DFT results

Al6Ga11Cu34 (R3m, rhombohedral) by GGA-PBEsol → ρ_calc 8.03 g/cm3, density of states at the Fermi energy 0.18 per eV per atom
Tm3Ni6Ge2 (Im-3m) by r²SCAN (remark: 4f moments left out) → magnetization M 0.00 Bohr magnetons per atom
(110) Ru3Zr10N6 surface (I4/mmm, tetragonal) by r²SCAN → surface energy per unit area 1.79 J/m^2
(210) Pd2Y3 surface (P4/mbm, tetragonal) by r²SCAN → E_vac − EF 2.95 eV
Sn4Ru2Sc6La2Sr2N (P4/mmm, tetragonal) by r²SCAN → ΔHf -0.92 eV per atom
Ca2LaRuO6 (Pc) by r²SCAN → maximum local magnetic moment 1.60 μB, magnetization 0.00 T, min(E_non-FM) − EFM -15 meV per magnetic atom
Bi8Ge3O18 (Cc, monoclinic), element: O, temperature: 1200, vacancies: 2 by PET-MAD corrected by r²SCAN, by classical dynamics (remark: from a line fitted to a curved Arrhenius plot) → activation energy for O diffusion with 2% O vacancies from MD with a DFT-corrected potential 0.57 eV
Ti9Hf6KRbC12O6 (P-31m, trigonal) by r²SCAN → mean atomic volume 12.3 Å³/atom
SnTiRh2 (Pmma, orthorhombic) by r²SCAN → ρ_calc 9.66 g/cm3, cohesion energy 5.32 eV per atom, density of states at the Fermi energy 0.542 per eV per atom
RhBiBa2O5 (Ima2, orthorhombic) by r²SCAN+rVV10 → ΔHf -1.99 eV per atom
Tl2SiF6 (thallium(I) hexafluorosilicate) (P6_3mc, hexagonal) by r²SCAN → mean atomic volume 15.9 Å³/atom
(110) Ga14InAgO24 surface (P1, triclinic) by r²SCAN → surface energy per unit area 0.56 J/m^2
CuLu2KS4 (Cmcm, orthorhombic), V_S[0] by r²SCAN → change in net magnetic moment per vacancy 0.00 μB
ThCs2Cl4F2 (C2/m, monoclinic) by r²SCAN+rVV10 → ΔHf -2.99 eV per atom
Ti3Ba6Te2O18 (R-3m, rhombohedral) by HSE → theoretical Eg^dir 3.38 eV
CoAcSi (P2_13, cubic) by r²SCAN → ρ_calc 8.24 g/cm3, signed distance to the hull of all other phases (positive above) 32 meV atom⁻¹, cohesion energy 4.82 eV per atom, density of states at the Fermi energy 0.38 per eV per atom
AlCdCuTe3 (Cm, monoclinic) by r²SCAN+rVV10 → ΔHf -0.42 eV per atom
Re2AuPdN4 (P-6m2, hexagonal) by r²SCAN → ρ_calc 13.29 g/cm3, cohesion energy 5.32 eV per atom, density of states at the Fermi energy 0.11 per eV per atom
Ti4Sb2Se3S8 (P3, trigonal) by r²SCAN+rVV10 → ρ_calc 3.75 g/cm3, signed distance to the hull of all other phases (positive above) 41 meV atom⁻¹, cohesion energy 4.52 eV per atom, density of states at the Fermi energy 0.20 per eV per atom
(110) chalcopyrite zinc silicon arsenide surface (I-42d, tetragonal), slab: large by the study of adsorption in HSE06 (starting from r²SCAN's structures) → adsorption energy E_ads of H at the HSE06 level -0.10 eV
A-site-ordered perovskite Ru4Cu3NaO12 by r²SCAN → compression modulus 237 GPa
Sn3Pt11Rh14 (C2/m, monoclinic) by r²SCAN (remark: the magnetic order is undecided) → magnetization M 0.00 Bohr magnetons per atom
In4MgON4 (Pmn2_1, orthorhombic) by HSE → theoretical Eg 0.79 eV
KSr3N8 (P4/nmm) by r²SCAN+rVV10 → theoretical Eg 0.00 eV
Ru21Ba (P-62m, hexagonal) by r²SCAN → magnetization M 0.00 Bohr magnetons per atom
VSiO4 (Cmcm, orthorhombic) by r²SCAN+U → magnetization M 0.00 Bohr magnetons per atom
Pd5Fe2 (C2/c, monoclinic) by r²SCAN → mean atomic volume 14.4 Å³/atom
WNbS3Cl (P3m1, trigonal) by the study of doping limits (r²SCAN+rVV10, against HSE06's band edges) → p-type pinning energy relative to the VBM -0.59 eV, CBM energy minus n-type Fermi-level pinning energy 0.86 eV
PrMo6Se8 (R-3), (11-20) surface by r²SCAN → adsorption energy of intact CH4 (r²SCAN) -0.21 eV
Ti3C2N (P-3m1, trigonal) by r²SCAN → mean atomic volume 10.0 Å³/atom
(001) Pt18Co6BP3 surface (Pmmm, orthorhombic) by r²SCAN → r²SCAN adsorption energy of H2O -0.51 eV
Cs2SnSe2S (C2/m) by r²SCAN+rVV10 → modulus of rigidity 6 GPa, elastic modulus (E) 17 GPa